Ga8Pd6Mg(10-11) surface [#148], 11.8-Å-thick slab; MS-PBEl; DOS near EF (about ±0.2 eV) 0.293 states/eV per atom
AlGa2PtLa(100) surface [#44], 17.0-Å-thick slab; HSE06; DOS near EF (about ±0.2 eV) 0.478 states/eV per atom